DFT results

| Crystal | Case | Theory | Remark | Calculated change in the gap between the host-like VBM and CBM on doping [eV] |
|---|---|---|---|---|
| 4H-SiC:N (P63mc, 1.56% of C sites, [N] = 7.6×10²⁰ cm⁻³) | neutral dopant in a periodic supercell, quasi-cubic site with 4 Si neighbors, undoped r2SCAN lattice parameters, 3m site symmetry, without SOC | r²SCAN | the same calculation in HSE06 missed its lab check; another form is close in energy, and other methods may prefer it | -0.056 |
| P-4m2 phase of Si3Ge with carbon substituted for 2.08% of its silicon atoms (7.5×10²⁰ dopants per cm³) | ordered alloy, periodic array of neutral dopants, site beside 4 Si, at the undoped r2SCAN lattice, site symmetry -42m, no spin-orbit coupling | r²SCAN | the same calculation in HSE06 missed its lab check; another form is close in energy, and other methods may prefer it | -0.011 |
| InAs (F-43m) with Ge on 3.12% of the In sites (5.6×10²⁰ cm⁻³) | periodic array of neutral dopants, at the undoped r2SCAN+rVV10 lattice, no spin-orbit coupling | HSE06 on r2SCAN geometries | this method missed its lab check | -0.158 |
| InP (F-43m) with S replacing 3.7% of the P atoms (7.3×10²⁰ cm⁻³) | neutral dopant repeated periodically, cell clamped at the dopant-free r2SCAN+rVV10 lattice, SO coupling ignored | r²SCAN | the same calculation in HSE06 missed its lab check | -0.079 |
| ZnO (P63mc) with Mo on 2.78% of the Zn sites (1.2×10²¹ cm⁻³) | periodic array of neutral dopants, at the undoped r2SCAN lattice, site symmetry 3m, no spin-orbit coupling | TASK on r2SCAN geometries | the same calculation in HSE06 missed its lab check; dopant states pin the Fermi level, so the carrier count is an estimate | -0.090 |
| 3C-SiC (F-43m) with Ga on 3.7% of the Si sites (1.8×10²¹ cm⁻³) | periodic array of neutral dopants, at the undoped r2SCAN lattice, no spin-orbit coupling | TASK on r2SCAN geometries | the same calculation in HSE06 missed its lab check | -0.081 |
| crystalline germanium (Fd-3m) with 2.0×10²⁰ cm⁻³ of aluminum impurities occupying 0.463% of the lattice sites | neutral dopants on a regular lattice, r2SCAN cell of the dopant-free crystal, SOC off, L valley used for the CBM | r²SCAN | the same calculation in HSE06 missed its lab check; the band edge that is followed isn't the host's outermost in this method | -0.004 |
| InGaZnO4 in the R3m structure with 11.1% Ti occupancy of the Ga positions (dopant density 1.4×10²¹ cm⁻³) | crystalline, Ga and Zn in distinct layers, ordered neutral dopants, lattice constants fixed at pristine r2SCAN values, SOC neglected | HSE06 on r2SCAN geometries | this method missed its lab check | 0.008 |